First-principles data

Task: estimate the DFT-r2SCAN result for a neutral C interstitial in C15 ScAl2 (Fd-3m) (24-atom cell, Sc-rich).
Answer: defect formation enthalpy ΔH_f 1.63 eV